Calculated properties

IrYO₄ (P2₁/c), S_O defect (site 1 of 4), site fraction 1/32 by GGA-PBEsol -> substitution energy E_sub 2.96 eV
AgPtO₂ (P2/m) by r²SCAN -> atomic volume 13.6 Å^3/atom
Ti₆C₅O (C2/m) by HSE -> N(E) within ~0.4 eV of EF 0.207 states/eV per atom
Co₃Hf₂Si₄ (P2₁/c), (001) face, 7.2 Å thick film by r²SCAN -> WF 4.51 eV
Zr₂ScN₃ (P3̄m1), (101̄0) face, 8.3 Å thick film by r²SCAN -> surface energy σ 3.15 J/m²
Mg4Zr4Pd3AuIn4 (P-43m) by PET-OMat-S (machine-learned potential) -> polycrystalline shear modulus in the Voigt-Reuss-Hill approximation 26.00 GPa, Young's modulus (Voigt–Reuss–Hill average) 71.21 GPa, maximum phonon frequency at Γ (simulation cell) 245.4 cm-1, mixing energy relative to MgZrPdIn and MgZrAuIn in the F4̄3m structure -3.479 meV atom⁻¹, VRH Poisson's ratio 0.369, aggregate compressional wave velocity VP 4.091 km s⁻¹
ordered In₀.₈Al₀.₂As₀.₂Sb₀.₈ (Imm2) by HSE -> atomic volume 32.5 Å^3/atom
chalcopyrite silver indium telluride by DD-r2SCANH -> calculated widest DOS gap near the Fermi level EF 1.153 eV, calculated energy separation between the highest filled and lowest empty states 1.153 eV; vs lab value: band gap = 0.97 eV (chalcopyrite, 300 K)
Sb₂AsS₂ (C2/m), Cr_Sb defect (3-fold site), site fraction 1/12 by r2SCAN+rVV10 -> net spin magnetic moment per cell 3 μB, largest on-site spin moment 2.998 μB
Nb₂CSi (P6₃/mmc), (112̄0) face, 4.8 Å thick film by GGA-PBEsol -> N(E) within ~0.2 eV of EF 0.399 states/eV per atom
ordered Hf₀.₅Ti₀.₅Ni (P2₁/m), (010) face, 7.9 Å thick film by HSE -> WF 4.06 eV
MgFr₂H₄ (I4/mmm), V_H⁰ defect (6-fold site), calculated in a cell of 35 atoms by TASK -> net spin magnetic moment per cell 0.999 μB, largest on-site spin moment 0.024 μB
Pb2ZrTiO6 (R3m), Au substituting for Pb (site 2 of 2), 1 in 8 by HSE -> substitution energy E_sub 4.25 eV
AlFe₁₄Si (P4/mmm), V_Fe⁰ defect (site 5 of 5), calculated in a cell of 32 atoms by r²SCAN -> average outward breathing displacement of the defect's nearest neighbours -0.036 Å, greatest distance moved by any host atom 0.161 Å
ordered Hf₀.₅Zr₀.₅Ge (Pmc2₁), (010) face, 16.0 Å thick film by rev-vdW-DF2 (remark: doubtful: it includes the strain energy of another functional's geometry) -> surface energy σ 2.27 J/m²
Ga₂In₂Mg₇ (C2/m) by GGA-PBEsol (remark: without LO-TO splitting) -> highest phonon wavenumber at q = 0 (without LO–TO splitting) 287 cm-1